compound & system & method & remark & result \\
\hline
isolated slab with 8 metal-atom layers built from bulk ferroelectric Pca21 Hf$_{0.5}$Zr$_{0.5}$O$_{2}$ in the (101) orientation & alternating hafnium and zirconium planes, polar direction c, 1 by 2 cell of area 74 Å² in which the positive face gains 1 OH⁻ and the negative face gains 1 H⁺ & r2SCAN+rVV10 & not checked against measurements & d_7,8 (cation layers numbered from the P+ surface) 1.628 Å \\
unsupported (110) nanosheet comprising 8 cationic layers of c-HfO$_{2}$ (Fm-3m) & H$_{2}$O adsorbed on both faces, 3 per 36 Å² on each & r2SCAN+rVV10 & not checked against measurements; the film left that phase as it relaxed, and what it became depends on the search; some molecules are loosely bound and turn easily; sensitive to the arrangement of H & out-of-plane distance between metal-ion layers 7 and 8, numbered from the termination with the higher vacuum level 1.633 Å \\
free-standing (101) slab of tetragonal (P42/nmc) ZrO$_{2}$ with 8 cation layers & (a, b, c) = (3.6, 3.6, 5.2) Å for indexing, 2:1 F-for-O exchange on both faces, 4 O replaced per face per 45 Å² cell & r2SCAN+rVV10 & not checked against measurements; it may have no barrier to the lower form; only metastable & out-of-plane distance between metal-ion layers 7 and 8, numbered from the termination with the higher vacuum level 3.117 Å \\